Calculated properties

WCl5 adsorbed on methylated amorphous SiO2 as a model for SiOCH, with 2.8 Si–CH3 nm⁻² and 1.4 OH nm⁻² (10 Pa gas pressure, 1.45 nm² cell) was studied in transition-state theory on optB88-vdW//r2SCAN+rVV10 (remark: not checked against measurements; one patch of a glass that a learned potential made; the slab may have a lower form), where its common logarithm of the fraction of sites occupied by the intact molecule at equilibrium at 250 °C, disregarding reactions equals -5.4.